DFT results

We ran HSE06 on a gallium interstitial in GaP (minimum-energy configuration at every charge state) (remark: not checked against measurements) and found that its isotropic principal value of the elastic dipole (positive if it expands the crystal) (charge +1, Fermi level at the valence band top) is 10.5 eV.

We ran r2SCAN on Pt on W's site in W (Im-3m) (remark: the same calculation in PBEsol missed its lab check) and found that its isotropic principal value of the elastic dipole (positive if it expands the crystal) is -0.5 eV.

We ran r2SCAN on interstitial palladium in zinc-blende SiGe (ordered alloy, lowest-energy configuration along the migration path) (remark: not checked against measurements) and found that its isotropic principal value of the elastic dipole (positive if it expands the crystal) (charge 0) is 5.4 eV.

We ran DD-r2SCAN on interstitial Zn in diamond cubic Si (Fd-3m) (in its lowest form at each charge) and found that its isotropic principal value of the elastic dipole (positive if it expands the crystal) (charge +2, Fermi level at the valence band top) is 6.5 eV.

When sodium replacing indium in InP (minimum-energy configuration at every charge state) is calculated with HSE06, the isotropic principal value of the elastic dipole (positive if it expands the crystal) (charge -2, Fermi level at the valence band top) is 3.2 eV.

We ran PBEsol on chromium replacing titanium in TiN (remark: not checked against measurements) and found that its isotropic principal value of the elastic dipole (positive if it expands the crystal) is -3.5 eV.

When cobalt replacing magnesium in MgO (minimum-energy configuration at every charge state) is calculated with DD-r2SCAN (remark: the supercell may bias an open shell's anisotropy; not checked against measurements), the isotropic principal value of the elastic dipole (positive if it expands the crystal) (charge -1, Fermi level at the valence band top) is 4.1 eV.

When Zr on Cu's site in Cu (Fm-3m) is calculated with r2SCAN (remark: the same calculation in PBEsol missed its lab check), the isotropic principal value of the elastic dipole (positive if it expands the crystal) is 12.1 eV.

When zirconium replacing ruthenium in B2 AlRu (No. 221) is calculated with RPBE (remark: not checked against measurements), the isotropic principal value of the elastic dipole (positive if it expands the crystal) is 13.1 eV.

We ran DD-r2SCAN on Si on Al's site next to interstitial H in zinc-blende AlAs (F-43m) (in its lowest form at each charge) (remark: not checked against measurements) and found that its isotropic principal value of the elastic dipole (positive if it expands the crystal) (charge 0) is -0.9 eV.

We ran RPBE on Mo on Ni's site in Ni (Fm-3m) (remark: this method missed its lab check) and found that its isotropic principal value of the elastic dipole (positive if it expands the crystal) is 4.8 eV.

We ran r2SCAN on cobalt replacing aluminum in B2 AlNi (remark: not checked against measurements) and found that its isotropic principal value of the elastic dipole (positive if it expands the crystal) is -1.3 eV.

We ran r2SCAN on a substitutional zirconium atom in Rh (remark: the same calculation in PBEsol missed its lab check) and found that its isotropic principal value of the elastic dipole (positive if it expands the crystal) is 11.1 eV.

We ran r2SCAN on a substitutional selenium atom in cubic diamond (C) (minimum-energy configuration at every charge state) and found that its isotropic principal value of the elastic dipole (positive if it expands the crystal) (charge +2, Fermi level at the valence band top) is 32.8 eV.

When iridium replacing zirconium in rock-salt ZrN (No. 225) is calculated with RPBE (remark: not checked against measurements), the isotropic principal value of the elastic dipole (positive if it expands the crystal) is -3.6 eV.

We ran HSE06 on interstitial fluorine in Ge (most stable configuration on the diffusion path) (remark: the same calculation in r2SCAN missed its lab check) and found that its isotropic principal value of the elastic dipole (positive if it expands the crystal) (charge -1, Fermi level at the valence band top) is 2.8 eV.

When a substitutional gallium atom in Pt is calculated with PBEsol (remark: this method missed its lab check), the isotropic principal value of the elastic dipole (positive if it expands the crystal) is -1.9 eV.

We ran r2SCAN on interstitial fluorine in GaAs (most stable configuration on the diffusion path) (remark: this method missed its lab check) and found that its isotropic principal value of the elastic dipole (positive if it expands the crystal) (charge -1, Fermi level at the valence band top) is 2.4 eV.

We ran RPBE on Zn on Co's site in Co (Fm-3m) (remark: this method missed its lab check) and found that its isotropic principal value of the elastic dipole (positive if it expands the crystal) is 2.9 eV.

We ran PBEsol on chromium replacing scandium in L12 ScAl$_3$ (remark: not checked against measurements) and found that its isotropic principal value of the elastic dipole (positive if it expands the crystal) is -4.9 eV.

We ran r2SCAN on a substitutional manganese atom in Al (remark: the same calculation in PBEsol missed its lab check) and found that its isotropic principal value of the elastic dipole (positive if it expands the crystal) is -2.3 eV.

We ran r2SCAN on rhodium replacing silicon in 3C-SiC (No. 216) (minimum-energy configuration at every charge state) (remark: not checked against measurements) and found that its isotropic principal value of the elastic dipole (positive if it expands the crystal) (charge +1, Fermi level at the valence band top) is 6.3 eV.

We ran RPBE on Co on Ta's site in Ta (Im-3m) (remark: the same calculation in PBEsol missed its lab check) and found that its isotropic principal value of the elastic dipole (positive if it expands the crystal) is -9.3 eV.

We ran RPBE on a substitutional rhenium atom in Ir (remark: the same calculation in PBEsol missed its lab check) and found that its isotropic principal value of the elastic dipole (positive if it expands the crystal) is 0.5 eV.

When copper replacing titanium in B1 TiC is calculated with r2SCAN (remark: not checked against measurements), the isotropic principal value of the elastic dipole (positive if it expands the crystal) is -1.3 eV.

We ran RPBE on gallium replacing nickel in CaF2-type NiSi$_2$ (remark: not checked against measurements) and found that its isotropic principal value of the elastic dipole (positive if it expands the crystal) is 13.1 eV.

We ran r2SCAN on Sb on Au's site in Au (Fm-3m) (remark: the same calculation in PBEsol missed its lab check) and found that its isotropic principal value of the elastic dipole (positive if it expands the crystal) is 6.8 eV.

When a boron vacancy defect in c-BN (minimum-energy configuration at every charge state) is calculated with DD-r2SCAN (remark: not checked against measurements), the isotropic principal value of the elastic dipole (positive if it expands the crystal) (charge 0) is 3.3 eV.

We ran PBEsol on a substitutional rhenium atom in Mo (remark: this method missed its lab check) and found that its isotropic principal value of the elastic dipole (positive if it expands the crystal) is -1.4 eV.

When indium replacing tantalum in rock-salt TaC is calculated with PBEsol (remark: not checked against measurements), the isotropic principal value of the elastic dipole (positive if it expands the crystal) is 8.7 eV.